{"compound": "a-InGaZnO4 cooled at a rate of 270 × 10¹² K/s", "system": "Zn atom (bonded to 4 O; 2.93 Å from the defect) at an O vacancy holding one H (charge +1; as H on metal; the missing O was bonded to 1 In and 3 Zn; nearest metals Zn at 1.9 Å, Zn at 2.3 Å, In at 2.6 Å, Zn at 2.9 Å and Ga at 3.2 Å)", "method": "r²SCAN", "remark": "such values missed their lab check; a learned potential made the glass; includes a lasting rearrangement of the glass; the sign means little, as η is near 1", "C_Q(⁶⁷Zn) [MHz]": 24.0, "electric field gradient asymmetry parameter": 0.91}